| compound | symmetry | functional | result |
|---|---|---|---|
| Hf3Mn4Si4 | Immm, orthorhombic | r²SCAN | principal component of the electric field gradient at the manganese site -3.57 ×10²¹ V/m²; EFG asymmetry parameter η at the Mn site 0.05; absolute value of the nuclear quadrupole coupling constant of manganese 28.5 MHz; highest Mn NQR frequency 8.54 MHz |
| CrSn3(PO4)6 | R3, rhombohedral | r²SCAN | stiffness matrix element C11 125 GPa; stiffness matrix element C12 22.0 GPa; stiffness matrix element C13 42.9 GPa; stiffness matrix element C33 84.4 GPa; stiffness matrix element C44 34.8 GPa; stiffness matrix element C14 -4.6 GPa |
| Ti2O3F | Pnnm, orthorhombic | r2SCAN+U | electron density-of-states effective mass 2.6 mₑ; conduction-band effective DOS at 300 K 1.1e+20 cm^-3; energy of the next same-spin conduction band above the lowest conduction band 0.00 eV; hole effective mass 1.7 mₑ; hole DOS mass mdh 6.1 mₑ; Nv at 300 K 3.8e+20 cm^-3 |
| SrMg5Si3 | Cmcm, orthorhombic | r²SCAN | ρλ along the worst axis 605 ×10⁻¹⁶ Ω m² |
| LaIn(PO4)2 | P-3 | r²SCAN | electron occupation of the 5p subshell per indium atom 0.7; band center ε_5p − E_VBM of occupied In states -4.77 eV; electron occupation of the 3p subshell per phosphorus atom 1.0; band center ε_3p − E_VBM of occupied P states -4.69 eV; electron occupation of the 2p subshell per oxygen atom 4.9; band center ε_2p − E_VBM of occupied O states -2.42 eV |
| Ca2Pd2In | C2/c, monoclinic | r²SCAN | stiffness matrix element C11 102 GPa; stiffness matrix element C12 42.2 GPa; stiffness matrix element C13 55.0 GPa; stiffness matrix element C22 91.8 GPa; stiffness matrix element C23 45.3 GPa; stiffness matrix element C33 100 GPa |
| BeHfTe | Cmcm, orthorhombic | r2SCAN+rVV10 | calculated electronic band gap Eg with SOC included 0.00 eV |
| Ba(NH3)(BH4)2 | Pnma | r²SCAN | conduction-band effective mass along b 2.0 mₑ; electron effective mass along c 2.0 mₑ; me* along a 2.4 mₑ |